Computed values

Ir3CaSi7 (R-3c, rhombohedral), crystal structure from r2SCAN
functional: r2SCAN + Boltzmann transport with a constant mean free path
remark: not checked against measurements
relative resistivity change in a transverse magnetic field (orbital effect, averaged over three axes, B times mean free path of 100 T nm): 2.2 %
relative resistivity change in a transverse magnetic field (orbital effect, averaged over three axes, B times mean free path of 1000 T nm): 48 %
orbital contribution to the longitudinal magnetoresistance at Bλ = 100 T nm, averaged over x, y and z: 1.0 %
orbital contribution to the longitudinal magnetoresistance at Bλ = 1000 T nm, averaged over x, y and z: 21 %

beta-Ga2O3 (C2/m), Ti on Ga's site, octahedral Ga site, charge +1, no free-carrier scattering, 1e20 defects/cm³
functional: r2SCAN + T-matrix and Boltzmann transport
remark: this method missed its lab check on dopants that give free carriers; the defect's scattering is probably a little low; the change in the bonds probably reaches beyond the atoms calculated; the longest shear waves are probably too slow
mean phonon relaxation rate due to defect scattering at 1 THz: 0.065 ns⁻¹

A15 Mo3Si, crystal structure from r2SCAN
functional: HSE06 + Boltzmann transport with a constant mean free path
remark: not checked against measurements
relative resistivity change in a transverse magnetic field (orbital effect, averaged over three axes, B times mean free path of 100 T nm): 2.0 %
relative resistivity change in a transverse magnetic field (orbital effect, averaged over three axes, B times mean free path of 1000 T nm): 36 %
orbital contribution to the longitudinal magnetoresistance at Bλ = 100 T nm, averaged over x, y and z: 0.26 %
orbital contribution to the longitudinal magnetoresistance at Bλ = 1000 T nm, averaged over x, y and z: 2.8 %

two-layer SnS2 slab with parallel orientation and AbC-AbC stacking order, bottom-up stacking notation, uppercase anions
functional: HSE06 on r2SCAN+rVV10 geometries
remark: not checked against measurements
VB maximum at 0.32 of the Γ-to-M segment (upper vacuum level set to zero): -7.374 eV
projected weight of the highest-energy valence band state on layer 1 from the bottom: 50 %
projected weight of the highest-energy valence band state on layer 2 from the bottom: 50 %
energy of the conduction band bottom at M with the top-side vacuum level set to zero: -4.972 eV
contribution of layer 1 from the bottom to the conduction band minimum: 50 %
contribution of layer 2 from the bottom to the conduction band minimum: 50 %